First-principles data

Calculations on orthorhombic PtCoAl (space group Pnma, orthorhombic) with EAM (force field) yield an elastic Debye temperature of 316.1 K.